First-principles data

Crystal; Space group; Case; observed; Theory; WF [eV]
Co5B16(001); #51; outermost layer B (out of 3 B), subsurface B, 2 Co, half a layer of B, 2 B, 4 B, 2 B (out of 3 B) and 2 B; -; r2SCAN; 5.22
Nb4NiSi(001); #124; outermost layer 4 Nb, subsurface NiSi; -; r2SCAN; 4.08
C15 SrIr2(311); -; outermost layer Sr, subsurface 3 Ir; -; r2SCAN; 3.05
LaPd4Sb(110); #65; outermost layer half a layer of Pd, subsurface LaPd; -; r2SCAN; 3.83
Cu3Au-type Mg3In(110); -; outermost layer 2 Mg, subsurface MgIn; -; r2SCAN; 3.66
MnFe3B4(001); #6; outermost layer Fe, subsurface B, B and Mn; -; r2SCAN; 3.71
Cr3Si; Pm-3n; (111) surface, ending in Si over 3 Cr; Cr3Si (phase not stated): work function 3.23 eV (1400 K, thermionic emission); r2SCAN; 4.50
Y4GeS3(101); #139; outermost layer YS, subsurface YS and YGe; -; r2SCAN; 2.13
Hf3TiN2(011); #38; outermost layer half a layer of Hf, subsurface N and Ti; -; r2SCAN; 3.70
Ba2Ir3O10(20-1); #12; outermost layer 2 O (out of BaO2), subsurface 2 Ir; -; r2SCAN; 5.33
GdV2Al20; Fd-3m; (110) surface, ending in 4.5 Al (out of 5 Al) over 2 Al; -; r2SCAN; 4.12
TiGeSb(100); #129; outermost layer TiGeSb, subsurface TiGeSb; -; r2SCAN; 4.34
UPd2Ga; Pnma; (110) surface, ending in PdGa over U; -; r2SCAN; 3.87
Sc5Al(110); #65; outermost layer half a layer of Sc, subsurface Sc and Sc; -; r2SCAN; 3.10
Ca10Bi4O3(101); #139; outermost layer Ca, subsurface Bi; -; r2SCAN+rVV10; 2.64
CrFeCoGe(011); #44; outermost layer Co, subsurface Cr; -; r2SCAN; 4.40